First-principles data

r2SCAN meta-GGA predicts that tetragonal Ga₅Co₄Fe (#123) has a magnetic moment of 0.00 μ_B/atom. r2SCAN meta-GGA gives Ba2ZnSe3 (Pnma) a mean atomic volume of 30.1 Å³ per atom. r2SCAN+rVV10 predicts that rhombohedral GdNa₃Cl₆ (#148) (remark: the magnetic order is undecided) has a maximum magnetic moment on an individual atom of 6.95 Bohr magnetons, a magnetization of 0.31 T and a ferromagnetic stabilization energy relative to the lowest competing magnetic order of 0.0 meV per magnetic atom. r2SCAN meta-GGA predicts that monoclinic Tl₄SiS₄ (#9) has a rigidity modulus of 7 GPa and a tensile modulus of 18 GPa.